DFT results

Q: What does r2SCAN meta-GGA give for the (010) facet of Ga2Sr2Ge [C2/m, No. 12] (6.3 Å thick)?
A: The mean nearest-neighbour distance is 2.775 Å, the height difference between the highest and lowest nuclei in the film is 4.469 Å and the minimum atomic pair distance r_min is 2.420 Å.

Task: estimate the DFT (PBEsol) result for the (110) facet of CuTa5 [C2/m, No. 12] (12.8 Å thick).
Answer: E_surf 2.90 J/m^2

Q: What does HSE06 hybrid DFT give for InNi8Sc3 [P3m1, No. 156]?
A: The formation energy is -0.39 eV atom⁻¹.

Q: What does DFT (PBEsol) give for the (110) surface of SrReF6 [Fm-3m] (9.2 Å film)?
A: The theoretical energy band gap is 0.00 eV.

Q: What does DSH give for a neutral Br monovacancy (site 1 of 2) in InSr2NaBr6 [R3, No. 146] (30-atom supercell)?
A: The theoretical width of the largest electronic gap close to EF is 2.568 eV, the theoretical electronic gap between occupied and empty levels is 2.252 eV, the total magnetic moment per cell is 1 Bohr magnetons and the highest spin moment of any atom is 0.174 Bohr magnetons.

Q: What does r2SCAN meta-GGA give for a Pb atom occupying a Si lattice site in ZnHf2Si [P-1, No. 2] (1 out of 8)?
A: The substitution energy is 2.27 eV.

Task: estimate the PET-OMAD-S (machine-learned potential) result for ZnIn4P4S [R3m].
Answer: single-crystal elastic constant C44 26.19 GPa, Poisson's ratio (Voigt–Reuss–Hill average) 0.295, longitudinal sound velocity vl (polycrystalline) 4.753 km/s, aggregate shear-wave velocity VS 2.562 km/s and ΘD (elastic) 293.8 K

Task: estimate the PET-OMat-S (machine-learned potential) result for a Mn atom occupying a Ni lattice site in Zr2Ni2Ge3 [P21/m, No. 11] (1 out of 8).
Answer: substitution energy 0.74 eV

Task: estimate the HSE06 hybrid DFT result for Ti4WAl2C3 [R3m].
Answer: near-Fermi-level density of states (DOS, window half-width ≈ 0.4 eV) 0.248 states/eV per atom

Q: What does r2SCAN meta-GGA give for Pb substituting for Ga (next to 4 N) in Ga3Al2N4P [Cm] (1 in 9)?
A: The substitution energy is 3.50 eV.

Q: What does DFT (PBEsol) give for a Zn atom occupying a Cu lattice site in CuAuZr [P-6m2, No. 187] (1 out of 12)?
A: The near-Fermi-level density of states (DOS, window half-width ≈ 0.4 eV) is 0.572 states/eV per atom.

Task: estimate the MS-PBEl result for S substituting for O (3-fold site) in K3NaMo2O8 [P-3m1] (1 in 24) (remark: doubtful: it includes the strain energy of another functional's geometry).
Answer: substitution energy 2.10 eV

Task: estimate the HSE06 hybrid DFT result for a Te atom occupying a S lattice site in MgFr2S2 [Ibam, No. 72] (1 out of 12).
Answer: substitution energy 0.59 eV

Q: What does r2SCAN meta-GGA give for the (010) surface of TiAu9 [C2/m] (4.0 Å film)?
A: The E_vac − EF is 4.86 eV.

Task: estimate the HSEsol result for a H atom occupying an O lattice site (site 1 of 5) in CaGe2O5 [P-1, No. 2] (1 out of 20).
Answer: theoretical width of the largest electronic gap close to EF 2.990 eV, theoretical electronic gap between occupied and empty levels 0.937 eV, total magnetic moment per cell 1 Bohr magnetons and highest spin moment of any atom 0.160 Bohr magnetons

Task: estimate the DFT (PBEsol) result for Rh substituting for Zn in Ag2ZnSiO4 [Pc] (1 in 4) (remark: doubtful: two programs disagree under PBEsol).
Answer: highest spin moment of any atom 1.464 Bohr magnetons

Q: What does r2SCAN meta-GGA give for Na substituting for Mg in orthorhombic MgSiN2 [Pna21] (1 in 8)?
A: The total magnetic moment per cell is 1 Bohr magnetons and the highest spin moment of any atom is 0.279 Bohr magnetons.

Task: estimate the r2SCAN-L result for neutral interstitial Pd in Pd2PtHfTe8 [P3m1, No. 156] (supercell size: 36 atoms, reference: pure elements) (remark: doubtful: it includes the strain energy of another functional's geometry).
Answer: formation energy E_f -0.06 eV

Task: estimate the HSE06 hybrid DFT result for the (110) facet of FeTi3N [Cmcm, No. 63] (5.7 Å thick).
Answer: near-Fermi-level density of states (DOS, window half-width ≈ 0.2 eV) 0.356 states/eV per atom

Q: What does HSE06 hybrid DFT give for the (110) surface of ZrPbO4 [I41/a] (5.5 Å film)?
A: The theoretical energy band gap is 2.06 eV.

Task: estimate the HSE06 hybrid DFT result for Fe4ZrGe2 [P42/mnm, No. 136].
Answer: magnetization M 1.61 μB per atom

Task: estimate the HSEsol+SOC result for the (100) facet of SnCdPbTe3 [Imm2, No. 44] (4.4 Å thick) (remark: doubtful: the k-points may have missed a band edge, or a crossing of bands).
Answer: theoretical smallest direct gap 1.428 eV

Q: What does HSE06 hybrid DFT give for the (11-20) surface of La2FeSnO6 [R-3] (5.8 Å film) (remark: not the ground state)?
A: The magnetization M is 0.40 μB per atom.

Task: estimate the r2SCAN+D3(BJ) result for a neutral S-on-In antisite defect (site 3 of 4) in ordered In0.5Ga0.5S0.125Se0.875 [Cm, No. 8] (supercell size: 48 atoms, reference: pure elements).
Answer: formation energy E_f 2.44 eV

Task: estimate the N12 result for the (11-20) facet of Sc2CS [P63/mmc, No. 194] (8.5 Å thick).
Answer: valence band maximum below the vacuum level 3.82 eV

Q: What does SevenNet-l3i5 (machine-learned potential) give for GaZr3O [Cmcm, No. 63] (remark: doubtful: it relaxed to a cell whose proportions differ from the given one's by over 8%)?
A: The formation energy is -1.30 eV atom⁻¹.

Task: estimate the DFT-LDA result for the (110) surface of SrNi2In2 [C2/m] (11.4 Å film).
Answer: E_vac − EF 4.22 eV

Task: estimate the DFT (PBEsol) result for the (100) facet of Au3BaGe [I4mm, No. 107] (7.1 Å thick).
Answer: E_surf 0.74 J/m^2

Task: estimate the r2SCAN+D3(BJ) result for a B atom occupying a Ge lattice site in orthorhombic CuGeO3 (1 out of 8) (remark: not the ground state).
Answer: unit-cell parameter a 8.260 Å, b-axis length 2.892 Å, length of lattice vector c 4.778 Å, ⟨d⟩ from the doped site to its 4 NNs 1.500 Å and volume change per atom -2.755 %

Task: estimate the BEEF-vdW result for a sheet of AsP [R-3m] (3 layers).
Answer: energy of cleavage 0.20 J/m^2

Q: What does PBEsol+DMFT give for neutral C at an interstitial site in Co3Rh [P63/mmc, No. 194] (24-atom supercell)?
A: The largest local d moment surviving at long times in the paramagnet is 0.804 Bohr magnetons and the largest instantaneous d-electron local moment is 1.656 Bohr magnetons.

Q: What does DFT (PBEsol) give for a P atom occupying an O lattice site (5-fold site) in gurimite (V2Ba3O8) (3.12% P doping)?
A: The total magnetic moment per cell is 1 Bohr magnetons and the highest spin moment of any atom is 0.384 Bohr magnetons.